First-principles data

uncoated rutile-phase SnO2(110), ordered monolayer of the phosphonic acid C10H6F17O3P (R-PO(OH)2 → RPO3H* + H*, R = 1H,1H,2H,2H-perfluorodecyl, H* on a surface anion), surface density 1.86 molecules per nm², 2 in each cell
functional: r2SCAN+rVV10 on rev-vdW-DF2 geometries
remark: this kind of calculation missed its lab check; sensitive to the slab's thickness; such changes were mostly too negative; protons moved, so the layer isn't quite the equation's product
work function shift relative to the uncoated surface, from the vacuum potential step in the absence of band bending: -0.05 eV

bare Pt(111) surface, ordered monolayer of the alcohol C18H38O (R-OH → RO* + ½ H2, R = octadecyl), surface density 3.75 molecules per nm², 1 in each cell
functional: optB88-vdW on rev-vdW-DF2 geometries
remark: this kind of calculation missed its lab check; such changes were mostly too negative; noisy by about 0.05 eV
ΔΦ: -1.06 eV

bare Al(111) surface, ordered monolayer of the carboxylic acid C11H5F17O2 (R-COOH → RCOO* + ½ H2, R = 1H,1H,2H,2H-perfluorodecyl), surface density 2.42 molecules per nm², 1 in each cell
functional: r2SCAN+rVV10 on rev-vdW-DF2 geometries
remark: this kind of calculation missed its lab check; such changes were mostly too negative; a thicker slab binds a little more weakly
ΔΦ: -0.80 eV

bare (110)-oriented NiAl surface, ordered monolayer of the sulfonic acid C12H26O3S (R-SO3H → RSO3* + ½ H2, R = dodecyl), surface density 4.33 molecules per nm², 1 in each cell
functional: r2SCAN+rVV10 on rev-vdW-DF2 geometries
remark: this kind of calculation missed its lab check; such changes were mostly too negative
ΔΦ: -1.50 eV

bare wurtzite ZnO(10-10), ordered monolayer of the carboxylic acid C19H38O2 (R-COOH → RCOO* + H*, R = octadecyl, H* on a surface anion), surface density 2.98 molecules per nm², 1 in each cell
functional: rev-vdW-DF2
remark: this kind of calculation missed its lab check; such changes were mostly too negative
work function shift relative to the uncoated surface, from the vacuum potential step in the absence of band bending: -0.77 eV

bare Cu(100) surface, ordered monolayer of the alkyne C12H5F17 (R-C≡CH → RCC* + ½ H2, R = 1H,1H,2H,2H-perfluorodecyl), surface density 2.63 molecules per nm², 1 in each cell
functional: optB88-vdW on rev-vdW-DF2 geometries
remark: this kind of calculation missed its lab check; such changes were mostly too negative; noisy by about 0.05 eV
ΔΦ: 0.20 eV

fully OH-capped 4H-SiC(0001) surface, one OH per topmost Si, ordered monolayer of the silanetriol C6H3F5O3Si (O-H* + R-Si(OH)3 → O-Si(OH)2R* + H2O, R = pentafluorophenyl), surface density 3.05 molecules per nm², 1 in each cell
functional: BEEF-vdW on rev-vdW-DF2 geometries
remark: this kind of calculation missed its lab check; on the hexagonally stacked one of this polytype's two terraces; such changes were mostly too negative; the silanes aren't cross-linked; the uncoated slab has two close forms, which differ in work function
work function shift relative to the uncoated surface, from the vacuum potential step in the absence of band bending: 0.85 eV

(001) face of bare monoclinic WO3, ordered monolayer of the carboxylic acid C7H5F9O2 (R-COOH → RCOO* + H*, R = 1H,1H,2H,2H-perfluorohexyl, H* on a surface anion), surface density 1.84 molecules per nm², 1 in each cell
functional: optB88-vdW on rev-vdW-DF2 geometries
remark: this kind of calculation missed its lab check; such changes were mostly too negative; protons moved, so the layer isn't quite the equation's product
work function shift relative to the uncoated surface, from the vacuum potential step in the absence of band bending: -1.07 eV

bare (110)-oriented RuAl surface, ordered monolayer of the thiol C12H10S (R-SH → RS* + ½ H2, R = biphenyl-4-yl), surface density 3.99 molecules per nm², 2 in each cell
functional: r2SCAN+rVV10 on rev-vdW-DF2 geometries
remark: this kind of calculation missed its lab check; r2SCAN+rVV10's magnetism here may be an artefact; such changes were mostly too negative
ΔΦ: -1.28 eV

bare θ-TaN(0001), ending in Ta, ordered monolayer of the carboxylic acid C13H26O2 (R-COOH → RCOO* + ½ H2, R = dodecyl), 5.38 molecules per nm², 2 per cell
functional: optB88-vdW on rev-vdW-DF2 geometries
remark: this kind of calculation missed its lab check; such changes were mostly too negative; noisy by about 0.05 eV; a carboxylate has bent over, and binds through its carbon too
ΔΦ: -1.63 eV

bare Rh(111) surface, ordered monolayer of the carboxylic acid C9H18O2 (R-COOH → RCOO* + ½ H2, R = octyl), surface density 5.36 molecules per nm², 1 in each cell
functional: BEEF-vdW on rev-vdW-DF2 geometries
remark: this kind of calculation missed its lab check; such changes were mostly too negative
ΔΦ: -1.56 eV

bare Ni(111) surface, ordered monolayer of the carboxylic acid C12H24O2 (R-COOH → RCOO* + ½ H2, R = undecyl), surface density 3.85 molecules per nm², 1 in each cell
functional: optB88-vdW on rev-vdW-DF2 geometries
remark: this kind of calculation missed its lab check; such changes were mostly too negative; noisy by about 0.05 eV
ΔΦ: -1.21 eV